DFT results

At the r2SCAN on r2SCAN+rVV10 geometries level, a Cl atom (in Cl3Si; bonded to Si; one of 3 alike) of the adsorbed product of the step O-H* + Si(nPr)Cl3 → O-SiCl3* + C3H8 on amorphous SiO2 with 4.1 OH per nm² (coverage 0.69 per nm²) (remark: one small patch, and a learned potential made the glass; the surface is metastable, as it has a lower form; the product may have lower forms) shows a ground-state QTAIM charge of Cl of -0.73 e, a q_Bader(Cl) with the core hole (hole charge included) of 0.06 e, a number of electrons gained by the adsorbate on core-hole formation from Bader analysis, which overestimates the charge transfer of 0.09 and a spread of the Cl 2p3/2 initial-state shifts across like atoms (highest minus lowest) of 0.25 eV.
According to r2SCAN on r2SCAN+rVV10 geometries, a surface Cl atom (bonded to Si, and to Hf of the adsorbate; 0.1 Å below the adsorbate-free surface's top heavy atom; one of 2 alike) beside intact adsorbed HfF4 on Si(100)-(2×1), with one Cl on each dimer atom (coverage 0.85 per nm²) (remark: at best metastable, as a reacted form is lower) has a ground-state QTAIM charge of Cl of -0.73 e and a q_Bader(Cl) with the core hole (hole charge included) of -0.04 e.
At the r2SCAN on r2SCAN+rVV10 geometries level, a Cl atom (in C10H10ClHf; bonded to Hf, and to Ru of the surface) of reacted HfCp2Cl2 (split into C10H10ClHf (on Ru) and Cl (on Ru)) on adsorbate-free Ru (0001) facet (at a coverage of 0.99/nm²) (remark: other products may be lower) shows a ground-state QTAIM charge of Cl of -0.61 e, a q_Bader(Cl) with the core hole (hole charge included) of -0.07 e and a number of electrons gained by the adsorbate on core-hole formation from Bader analysis, which overestimates the charge transfer of 0.64.
At the r2SCAN on r2SCAN+rVV10 geometries level, a Cl atom (bonded to Si of the surface) of reacted SiH2Cl2 (split into ClH2Si (on N and Si) and Cl (on Si)) on bare β-Si3N4(0001) (coverage 0.67 per nm²) (remark: the surface is metastable, as it has a lower form; other products may be lower) shows a ground-state QTAIM charge of Cl of -0.75 e, a q_Bader(Cl) with the core hole (hole charge included) of 0.01 e and a number of electrons gained by the adsorbate on core-hole formation from Bader analysis, which overestimates the charge transfer of 0.21.